Computed values

r2SCANh predicts that Ag15InAl16Te8S24 (P1) has a theoretical E_g^SOC of 1.95 eV.